Calculated properties

DFT (r2SCAN) predicts that Ni-site W in the Σ5 (310)/[001] symmetric tilt GB of NiAl with the CsCl structure (solute coverage 1.29 atoms/nm²) (remark: not checked against measurements) has a ΔE_seg, most stable site, referenced to the like site in bulk NiAl (negative for binding) of -1.46 eV.